DFT results

Calculations on a vanadium-on-silicon substitution paired with antisite silicon on the carbon sublattice in 4H-SiC (No. 186) (4H polytype, charge -1, spin 1, on the quasi-cubic site of C and the quasi-cubic site of Si, about C3v symmetry, nucleus: Si with 4 C at 1.83 to 1.94 Å and 1 V at 2.64 Å, 2.64 Å from the atom with the most spin, mean of 3 alike) with DD-PBE0 on HSE06 geometries (remark: the isotropic part lacks core polarization) yield an isotropic ²⁹Si hyperfine coupling a of -9.55 MHz and an axial ²⁹Si hyperfine coupling b (A∥ = a + 2b) of -0.37 MHz.